DFT results

compound	system	theory	remark	result
hydroxylated ZrO<sub>2</sub>(-111) in the monoclinic phase, with 4.5 bridging OH/nm²	reaction [C6H6N]* + Ru(tmm)(CO)3 → [C6H6N]Ru(tmm)(CO)2* + CO (Ru(tmm)(CO)3 = tricarbonyl(trimethylenemethane)ruthenium) at a full inhibitor layer of aniline (bound by aniline + OH* → C6H6N* + H2O; 2.3 per nm²), 1.33 nm² cell, gas at 10 Pa	transition-state theory on r2SCAN+rVV10	not checked against measurements; an unconfirmed saddle; the separated products may be too high; with estimated vibrations	log10 of the site-normalised net rate (s⁻¹) at 150 °C, parallel reactions not considered -14.7; log10 of the site-normalised net rate (s⁻¹) at 250 °C, parallel reactions not considered -12.0; log10 of the site-normalised net rate (s⁻¹) at 350 °C, parallel reactions not considered -10.1
amorphous In<sub>2</sub>O<sub>3</sub>	In atom (bonded to 6 O; 3.23 Å from the defect) at interstitial H (charge -1; as a hydroxyl; nearest metals In at 2.4 Å, In at 2.5 Å, In at 2.6 Å, In at 2.8 Å and In at 3.1 Å)	HSE06 on r2SCAN geometries	such values missed their lab check, which had only other elements; a learned potential made the glass; the structure isn't a minimum in HSE06; metals trap two of the electrons, and in HSE06 such forms are almost never as stable as charge +1; includes a lasting rearrangement of the glass	¹¹⁵In C_Q -261 MHz
gas-phase reaction TiI4 + H2 → TiHI3 + HI	-	CCSD(T)//PBE0-D3(BJ)	not checked against measurements	ΔH‡ (298 K), one step, relative to separated reactants 170.1 kJ/mol
gas-phase dissociative electron attachment e⁻ + MoO(NMe2)2 → MoO(NMe2) + NMe2⁻	-	B2GP-PLYP-D3(BJ)//ωB97X-D3(BJ)	not checked against measurements	0 K thermochemical threshold energy 3.04 eV